First-principles data

crystal	symmetry	system	method	remark	result
iridium	Fm-3m	(100) cleavage with H occupying interstitial sites on the fracture plane, 13.54 H atoms/nm² (1 per primitive in-plane cell), charge-neutral supercell, cleaved between atomic layers 1.92 Å apart	PBEsol on rescaled r2SCAN geometries	not checked against measurements	relaxed cleavage energy (sum over both faces) 2.62 J/m²
Ti(N(CH3)2)4 adsorbed on Si-terminated C54-TiSi2(111) precovered with 7.7 CH3 per nm²	-	1.82 nm² cell	optB88-vdW//rev-vdW-DF2	the same calculation in rev-vdW-DF2 missed its lab check on clean surfaces; the surface itself rearranges; the clean surface was searched harder than the layer; it binds differently on the clean surface	E_ads − E_ads(clean surface), positive if weaker 1.17 eV
the reaction Si3H8* → SiH3SiH2* + SiH3* on Si-terminated tetragonal MoSi2(112) precovered with 2.4 (CH3)3CN per nm²	-	1.65 nm² cell	rev-vdW-DF2	not checked against measurements	reaction energy for separately adsorbed reactants and products -0.62 eV
p(2×2) asymmetric-dimer reconstruction of clean Si(100)	-	O atom (bonded to Mo, and to Si of the surface; O-Mo 1.83 Å, O-surface Si 1.74 Å) of intact adsorbed MoO2Cl2, coverage 0.85 × 10¹⁴ cm⁻²	HSE06 ΔSCF on r2SCAN+rVV10 geometries	not checked against measurements; at best metastable, as a reacted form is lower; less sure, as electrons probably drifted into a level that the hole pulls down	O 1s BE shift (reference: O attached to Mo in MoO2Cl2 vapor) -2.35 eV
zincblende gallium arsenide	F-43m	strontium atom occupying a gallium lattice site, net charge -1, off-centre Sr in the optimised geometry	HSE06 (partly with r2SCAN force constants) + T-matrix	not checked against measurements; the defect's scattering is probably a little low; a charged defect's resonance can depend on the cell's size; from a small supercell, whose images affect the defect strongly	frequency of the lowest phonon-scattering resonance, sharp or broad, determined from scattering phase shifts 1.1 THz
parallel bilayer of CaI2 with its upper layer shifted 7/12 of the cell's long diagonal from AbC CaB stacking	-	site labels read bottom to top with capitals for anions, AbC AbC stacking at 1/3	r2SCAN+rVV10	not checked against measurements	stacking energy relative to AbC AbC 11.76 meV per unit cell; van der Waals gap (distance between facing atomic planes) 3.575 Å
reaction H2O* + O* → 2 OH* on Al/Rh-terminated RhAl(110) precovered with 8.9 O per nm²	-	slab cell with a surface area of 1.01 nm²	rev-vdW-DF2	not checked against measurements; the surface itself rearranges; the layer rearranges into a higher form than its reference, and a lower one may exist; may include a further rebuilding of the surface	reaction energy for separately adsorbed reactants and products -0.55 eV
hydroxylated α-Al2O3(0001), with 15.3 bridging OH per nm²	-	band of the antisymmetric C-H stretch of CH3 bonded to N (the lower in wavenumber of 2 such; 2 modes per cell) at the reacting site before the step O-H* + O-SiMe2(NMe2)* → (O)2SiMe2* + HNMe2 (earlier: SiMe2(NMe2)2 binds at O-H and loses NMe2 as HNMe2), 1.4 nm² cell	r2SCAN+rVV10	-	mean bond distance of the stretching bonds 1.100 Å; Cartesian harmonic force constant k coupling the two atoms along their bond 27.8 eV/Å²
amorphous GeS2	-	one N2 molecule, at one cell's lowest site, centred 3.03 Å from the nearest atom of the undisturbed glass, closest contact N to S 3.17 Å	r2SCAN+rVV10	not checked against measurements; a learned potential made the glass	binding energy of the dissolved species in the host (free gas as zero, negative if bound) -0.10 eV; vibrational zero-point contribution to the solution energy E_sol 0.03 eV
ordered Hf0.5Zr0.5O2	Pc	sulfur atom occupying an oxygen lattice site, polar orthorhombic phase, Hf and Zr in alternate (001) planes, charge +1, spin 1/2, on the O site with 2 Hf and 1 Zr at a mean 2.11 Å, about C1 symmetry, nucleus: Hf with 6 O at 2.03 to 2.25 Å and 1 S at 2.37 Å, 2.37 Å from the atom with the most spin	PBEsol on HSE06 geometries	this charge is never the stable one	site spin magnetisation (Voronoi-cell integration) -0.007 electrons
amorphous Ga-Zn-O with Ga:Zn = 5:1	-	O atom (bonded to 2 Ga and 1 Zn; to 3 Ga and 1 Zn without the defect; 3.84 Å from the defect) at an O vacancy with one H 2.8 Å away (charge -1; as H on metal; the missing O was bonded to 3 Ga; the metals nearest to the vacant site are Ga at 1.5 Å, Ga at 1.6 Å, Ga at 2.3 Å, Ga at 2.9 Å and Ga at 3.1 Å)	HSE06 on r2SCAN geometries	such values missed their lab check; a learned potential made the glass; metals trap two of the electrons	¹⁷O quadrupole coupling constant (C_Q) 5.31 MHz
amorphous Ga-Zn-O with Ga:Zn = 1:2	-	O atom (bonded to 1 Ga and 3 Zn; 2.51 Å from the defect) at interstitial H (charge +1; as a hydroxyl; nearest metals Zn at 2.5 Å, Zn at 2.5 Å, Zn at 2.5 Å, Zn at 2.8 Å and Zn at 2.8 Å)	r²SCAN	not checked against measurements; a learned potential made the glass; without the cell's charged background, about 0.2 eV higher per unit of positive charge; with the core hole its sign may differ	initial-state ΔBE(O 1s) vs. the O mean in the defect-free film 0.33 eV; initial-state ΔBE(O 1s) vs. the same atom without the defect 0.07 eV
SiGe (F-43m) at a substitutional Se doping level of 7.3×10²⁰ cm⁻³ (Ge-site dopant fraction x = 3.12%)	-	ordered alloy supercell, periodic charge-neutral doping, pristine r2SCAN lattice constants, SOC not included	LAK on r2SCAN geometries	not checked against measurements; its carriers are neither clearly free nor bound	calculated average position of the impurity-derived gap band with respect to the valence band top 1.02 eV; calculated bottom of the impurity band in the band gap, measured from the valence band maximum 0.58 eV; calculated in-gap impurity band top (VBM = 0) 1.19 eV; filling fraction of the dopant-induced band in the gap 95 %; weight of the in-gap impurity states on the Se site 15 %; contribution from the neighbours of Se to the impurity band in the band gap 39 %
reaction Cu(acac)2* → Cu(CH3C(O)CHC(CH2)O)(acac)* + H* on Al-terminated θ-CuAl2(001) precovered with 16.4 H per nm²	-	1.83 nm² cell, acac: acetylacetonate	r2SCAN+rVV10//rev-vdW-DF2	the same calculation in rev-vdW-DF2 missed its lab check on clean surfaces' barriers; the surface itself rearranges; the layer rearranges into a higher form than its reference, and a lower one may exist; the barrier may be too high, as the path starts above the reactants' lowest state; may include a further rebuilding of the surface	E_TS − E_IS, with the adsorbed reactant as initial state 1.93 eV
clean GaN(10-10) surface	-	etch step (*N)2(*NH)GaF → the surface without it + GaF(g) (GaF leaving; once the site has reacted with 1 HF), A_cell = 0.99 nm²	HSE06-D3(BJ)//r2SCAN+rVV10	not checked against measurements; it's only for a move to another site	ΔE (adsorbed products, before desorption) 3.71 eV
aluminum	Fm-3m	atomic N_ads on the (111) face, surface: vicinal (332) (unreconstructed), step: B (close-packed, triangular microfacet), terrace width: 13.1 Å, coverage: 1 N/8.5 Å of step, site: mid-terrace hcp hollow, coordination: 3 Al_terrace	PBEsol	converged only to about 0.04 eV	change in work function (Φ − Φ_clean) 0.04 eV
CoCp(CO)2 adsorbed on bare Cu(100)	-	coverage 0.99 per nm², intact	rev-vdW-DF2	partly dissociated, with a bond stretched by over 18%	d_min(Co_ads-Cu_surf) 2.39 Å
reaction Hf(MeCp)2N* + H* → Hf(MeCp)N* + MeCpH* on Hf/N-terminated HfN(100)	-	MeCpH: 1-methylcyclopentadiene	rev-vdW-DF2	this method missed its lab check; an adsorbate's ring lies on the surface, and has nearly left its metal; the saddle is only one stage's, and another may be higher; the barrier may be far too high, as the path may not begin at the reactant's lowest pose; DFT didn't follow the whole path	E_act vs. separately adsorbed reactants 1.78 eV
cubic Y2O3	Ia-3	vacancy of O next to interstitial H, charge +1, C1 symmetry, atom: the defect's H, with 4 Y and 4 O as neighbours	r²SCAN	the H fills the vacancy	largest eigenvalue of the on-site force-constant matrix (all other atoms held fixed) 4.36 eV/Å²; on-site IFC (intermediate axis, other atoms fixed) 2.70 eV/Å²; self-force constant along the softest principal axis with the rest of the lattice frozen 2.61 eV/Å²; harmonic ZPE(H) − ZPE(D) 50 meV
reaction Al(CH3)3* → Al(CH3)2* + CH3* on Al/Cu-terminated η2-CuAl(001) (axes b < c < a)	-	-	harmonic transition-state theory on RPBE//rev-vdW-DF2	-	log10 k_fwd (s⁻¹) at 200 °C 12.4; log10 k_fwd (s⁻¹) at 300 °C 12.5; log10 k_fwd (s⁻¹) at 400 °C 12.6; log10(k_rev/s⁻¹) at 300 °C, per site at unit coverages 9.3; log10 γ at 300 °C, γ = reaction probability per gas-surface collision -3.1
amorphous SiO2 with 4.1 OH/nm²	-	band of the bend of OH bonded to Si (mixed with the motion of the slab's own bonds; the 3rd highest in wavenumber of 3 such; one mode per cell) at the reacting site before the step O-H* + O-MoOCl3* → (O)2MoOCl2* + HCl (earlier: MoOCl4 binds at O-H and loses Cl as HCl), 1.5 nm² per periodic cell	r2SCAN+rVV10	not checked against measurements; one small patch, and a learned potential made the glass	I_IR per cell (E ⊥ surface) 0.5 km/mol
Sc2O3 in non-crystalline form	-	one triplet O2 molecule, at one cell's bottleneck, in a ring of 4 Sc and 4 O atoms, centred 1.1 Å from the nearest atom of the undisturbed glass, closest contact O to Sc 2.21 Å	r2SCAN on r2SCAN+rVV10 geometries	not checked against measurements; a learned potential made the glass; bonds of the glass change; the search can miss sites where the gas takes an electron or reacts; for the intact gas, which may also react with the glass; the gas is partly an ion, which semilocal DFT favours; some of the gas's spin passes to the glass; one of the path's saddles is unconfirmed, so the barrier may be too low; a lower path may be missing	permeation barrier (highest point on the lowest-barrier path through the glass, relative to the free gas) 3.46 eV; diffusion barrier (highest point on the lowest-barrier path through the glass, relative to the lowest-energy site) 2.50 eV
gas-phase dissociation AlMe2(NC4H8)⁺ → AlMe2 + NC4H8⁺ (rearranged)	-	ligand: pyrrolidino	ωB97M-V//ωB97X-D3(BJ)	not checked against measurements	energy change on dissociation at 0 K 1.88 eV
As dangling bond (backed by three Ga) with added OH near the interface of HfO2 on GaAs(110)	-	1.1 Å into the GaAs from interface 2, lower (110) face of GaAs against HfO2	HISS	one site in one model; the site was built around H, so may be tight; a lower structure may be missing; the passivant doesn't stay bonded at the defect; the defect moves or rebonds away from this site; its depth differs with its charge; not checked against measurements	passivation reaction energy (negative = exothermic) with O2 and H2 molecules as reservoirs, E_F at mid-gap of GaAs -3.77 eV; passivation energy ΔE_pass with H2O as precursor and 1/2 H2 as by-product (negative = exothermic), E_F at midgap of GaAs -1.01 eV
bare Rh(111)	-	ordered monolayer of the carboxylic acid C3H6O2 (R-COOH → RCOO* + ½ H2, R = ethyl), 4.02 molecules per nm², 1 per cell	rev-vdW-DF2	this kind of calculation missed its lab check; such changes were mostly too negative	work function shift ΔΦ on coating -1.57 eV
anatase titanium dioxide	I4_1/amd	magnesium–nitrogen complex (Mg_Ti–N_O), charge 0, spin 1/2, about Cs symmetry, nucleus: Mg with 5 O at 1.95 to 2.09 Å, part of the defect, 2.71 Å from the atom with the most spin	DD-PBE0 on HSE06 geometries	-	e²qQ/h for ²⁵Mg 10.4 MHz; site spin magnetisation (Voronoi-cell integration) -0.001 electrons
monoclinic P21/c Hf0.25Zr0.75O2 with 12.5% cation-site Al doping and 3.12% of O sites vacant for charge compensation	-	zero stress, one Zr21Hf7Al4O62 special quasirandom structure (SQS)	HSE06	not checked against measurements	⟨ε_∞⟩ 4.29
amorphous In-Ga-Zn oxide (In:Ga:Zn = 1:1:2)	-	O atom (neighbours Zn at 1.92 Å (which has 4 O), Zn at 1.97 Å (4 O), Zn at 2.01 Å (4 O), In at 2.29 Å (6 O)), defect-free, quenched sample 6, 1 eV broadening, energy scale calibrated to ZnO's measured peak	r2SCAN with half a core hole	not checked against measurements; a learned potential made the glass	oxygen K-edge photoabsorption cross section at peak 1 of 2 1.04 Mb; X-ray absorption cross-section σ at the 2nd of 2 O K-edge peaks 0.61 Mb
O monovacancy close to the am-Al2O3/beta-Ga2O3(-201) heterointerface	-	within non-crystalline Al2O3, 5.0 Å from interface no. 1	HSE06	one site in one model; shallow levels aren't counted; a lower structure may be missing	stable charge across the gap of β-Ga2O3 2 e
wurtzite zinc oxide	P6_3mc	rhodium atom occupying a zinc lattice site, uncharged, 3 unpaired electrons per defect, mean over crystal directions	HSE06 (partly with r2SCAN force constants) + T-matrix and Boltzmann transport	the same calculation in r2SCAN missed its lab check; leaves out scattering by the defect's spin or reorientation	300 K lattice thermal conductivity at a defect density of 1E17 cm-3 54.1 W m-1 K-1; 300 K lattice thermal conductivity at a defect density of 1E18 cm-3 53.6 W m-1 K-1; lattice thermal conductivity at room temperature for a defect concentration of 1 × 10¹⁹ cm⁻³ 49.6 W m-1 K-1; lattice thermal conductivity at room temperature for a defect concentration of 1 × 10²⁰ cm⁻³ 36.7 W m-1 K-1; lattice thermal conductivity at room temperature for a defect concentration of 1 × 10²¹ cm⁻³ 18.5 W m-1 K-1
gas-phase dissociative ionization e⁻ + SiI(OMe)3 → Si(OMe)3⁺ + I + 2 e⁻	-	-	CCSD(T)//ωB97X-D3(BJ)	not checked against measurements	thermochemical reaction threshold ΔE(0 K) 9.59 eV
rock-salt TiN	Fm-3m	Mn on Ti's site next to a vacancy of Ti, in the lowest form on its migration path	PBEsol	a rival form or path lies close; not checked against measurements	minimum principal component of the elastic dipole tensor (positive = expansive) -11.4 eV; second-largest principal component of the elastic dipole tensor (positive if the defect expands the lattice) -10.5 eV; largest principal value of the elastic dipole tensor (positive for lattice expansion) -10.5 eV